Computed values

Sc2GeTe (R3m, #160) | GGA-PBEsol | formation energy -1.01 eV per atom